Crystal  System  Theory  Remark  Atomic s spin population ρ<sub>s</sub> in the PAW sphere [electrons]  l = 1 projected spin population in the atom's PAW augmentation sphere [electrons]  d-orbital spin population in the atom's PAW sphere [electrons]
underdense amorphous InGaZnO<sub>4</sub> of density 5.53 g/cm³  In atom (neighbours O at 2.05, 2.06, 2.19, 2.26, 2.30 and 2.52 Å; nearest metal In at 3.10 Å; 4.59 Å from the defect) at an O vacancy (charge +1; the missing O was bonded to 2 In and 1 Ga; nearest metals In at 1.9 Å, In at 2.2 Å, Ga at 2.9 Å, Ga at 3.2 Å and Zn at 3.2 Å)  HSE06 on r2SCAN geometries  a learned potential made the glass; this form is never the stable one in HSE06  0.001  0.000  0.000